Computed values

Task: estimate the r²SCAN result for Ga7Rb [#166].
Answer: mean interband ε2 from 800 to 2500 nm 20

Task: estimate the r²SCAN result for CdTl2Cs2F6 [#12].
Answer: hole mass (at 12° from [10−1]) 2.9 m_e, hole mass (along b) 3.8 m_e and hole mass (at 19° from [101]) 13 m_e